First-principles data

AlCl₃/a-InGaZnO₄, clean amorphous surface, molecular adsorption, coverage 0.86 nm⁻² / r2SCAN+rVV10 (remark: not checked against measurements; one small patch, and a learned potential made the glass; counts from the monomer, though the vapour can be largely dimers) / electronic adsorption energy ΔE$_{ads}$, exothermic negative -3.91 eV